With TASK, we obtain for an O vacancy with added NH near the interface of amorphous La2O3 on amorphous SiO2 (0.5 Å into the amorphous La2O3 from interface 1) (remark: one site in one model; a metastable level in HSE06; the passivant doesn't stay bonded at the defect; includes a wider rearrangement of the stack; involves a charge at which the stack's own anions bond to each other; an unsure charge correction; its depth differs with its charge; the same calculation in HSE06 missed its lab check) an ε(+5/+4) − E_VBM, a-La2O3 of 1.06 eV.
With HISS, we obtain for vacant O site near the boundary between non-crystalline La2O3 and non-crystalline HfO2 (z = 0.4 Å into a-HfO2 (z = 0 at interface 2), bonding neighbors: 3 Hf, 1 La) (remark: one site in one model; the glass itself may hold the carrier; the same calculation in HSE06 missed its lab check) an ε(0/-1) − E_VBM, a-La2O3 of 4.75 eV.